We ran optPBE-vdW on AgPtCu10 in I4/mmm and found that its cell volume per atom is 13.0 Å³ per atom.

We ran DFT-LDA on WSnS3Se in Pmm2 (remark: doubtful: it includes the strain energy of another functional's geometry) and found that its formation energy is -0.37 eV atom⁻¹.

We ran r²SCAN on the (100) surface of PdAg3 in Pmmn (9.3 Å film) and found that its WF is 4.57 eV.

When a neutral Mo vacancy (site 3 of 3) in Mo3Rh5 in Amm2 (32-atom cell) is calculated with HISS, the DOS within ~0.4 eV of EF is 0.534 states/eV per atom.

We ran r2SCAN+D3(BJ) on CaMg2InO in P4/mmm and found that its cell volume per atom is 18.2 Å³ per atom.

When ordered MgS0.25Te0.75 in Pmn21 is calculated with HSE, the lattice parameter a is 8.871 Å, the unit cell dimension b is 7.677 Å and the lattice constant c is 7.186 Å.

We ran r²SCAN on Nb3Ru4Cu in I4/mmm and found that its formation energy is -0.28 eV atom⁻¹.

We ran r²SCAN on a germanium atom occupying a tin lattice site (GeSn) in Nb4SnSe8 in F-43m (1 of 4 replaced) and found that its lattice parameter a is 10.62 Å, its mean dopant–neighbour distance over the 4 closest atoms is 2.445 Å and its volumetric strain based on volume per atom is -0.730 %.